Calculated properties

Formula & Space group & Case & Theory & Remark & Total magnetic moment per atom [μB per atom] & experiment \\
\hline
Ni3Au4 & I4/mmm & - & DFT (r2SCAN) & - & 0.2 & - \\
V2CrRh5 & Imm2 & - & DFT (PBEsol) & - & 0.0 & - \\
FeCo2Ga & P4/mmm & - & MS-PBEl & - & 1.2 & FeCo2Ga (Heusler): saturation moment per atom = 1.26 μB \\
ZnNi5 & Cmmm & - & rVV10 & - & 0.3 & - \\
cobalt metastannate (CoSnO3) & R-3 & [0001] axis strained uniaxially by -3% & HSEsol & - & 0.6 & - \\
MnNiS2O8 & P-3m1 & - & HSE12s & - & 0.6 & - \\
La2TiNiO6 & R-3 & - & DFT (r2SCAN) & - & 0.2 & - \\
U4ReOsAl6 & P-3m1 & [0001] axis strained uniaxially by +3% & PBEsol+SOC & - & 0.5 & - \\
FePb & P6/mmm & ferromagnetic alignment & DFT (r2SCAN) & - & 1.3 & - \\
Co4Cu & R-3m & - & DFT (r2SCAN) & - & 1.4 & - \\
Cr7Pb & I4/mmm & - & DFT (r2SCAN) & doubtful: it relaxed to a cell whose proportions differ from the given one's by over 8% & 1.5 & - \\
Fe2Pd2Ni5 & C2/m & (010) plane strained biaxially by +3% & hybrid DFT (HSE06) & - & 1.3 & - \\
CuV2O6 & Amm2 & - & DFT (r2SCAN) & - & 0.1 & - \\
gamma-MnS & P63mc & at 1.5 GPa & DFT (r2SCAN) & not the ground state & 2.5 & - \\
Mo3Pt12Al & P4/mmm & - & DFT (PBEsol) & - & 0.3 & - \\
VSeS & Pm & (010)-layered antiferromagnetic order & r2SCAN+D3(BJ) & - & 0.0 & - \\